Formula, Case, Functional, Remark, O 1s BE shift (initial state only) vs. mean O BE of the defect-free film [eV], "ΔEB(O 1s, initial state) with respect to the same site in the defect-free cell [eV]"
low-density non-crystalline InGaZnO4 (mass density 4.75 g/cm³), "O atom (bonded to 2 In and 1 Zn; 2.61 Å from the defect) at interstitial H (charge -1; as a hydroxyl; nearest metals Zn at 2.4 Å, In at 2.5 Å, Zn at 2.5 Å, Zn at 2.9 Å and Ga at 3.1 Å)", r2SCAN meta-GGA, "not checked against measurements; a learned potential made the glass; metals trap two of the electrons, and in HSE06 such forms are almost never as stable as charge +1; without the cell's charged background, about 0.2 eV higher per unit of positive charge; with the core hole its sign may differ", 0.09, 0.12